Simulation summary

HSE06 run on gadolinium ruthenium oxide Gd₅Ru₂O₁₂ (space group #12) finished: calculated smallest direct gap = 2.11 eV
r²SCAN with the coupling to phonons run on Ca3Cu4Zn4 (space group I-43m) finished: Sommerfeld constant from r2SCAN with any spin-orbit coupling correction included = 10.38 mJ/(mol K²)
r²SCANh run on potassium lutetium oxide KLuO₂ (space group #166) finished: formation enthalpy = -3.0 eV/atom
r²SCAN+rVV10 run on CoSeBr (space group #59) (remark: the magnetic order is undecided) finished: maximum on-site magnetic moment = 0.08 μB, saturation magnetization = 0.00 T, abs((N_↑ − N_↓)/(N_↑ + N_↓)) at EF = 56 %, energy of the lowest non-ferromagnetic order relative to the ferromagnetic state = -0.2 meV per magnetic atom